Calculated properties

When the (11-20) face of rhombohedral Co3Pt3Ni in R3m (4.0 Å thick layer) is calculated with GGA-PBEsol, the density of states within about 0.2 eV of the Fermi level is 1.377 states/eV per atom, the spin polarisation near the Fermi level is -62.99 % and the largest spin moment on one atom is 2.114 μB.
We ran r²SCAN on tetragonal UBiTe in P4/nmm and found that its density of states within about 0.2 eV of the Fermi level is 0.761 states/eV per atom, its spin polarisation near the Fermi level is 69.30 % and its largest spin moment on one atom is 2.691 μB.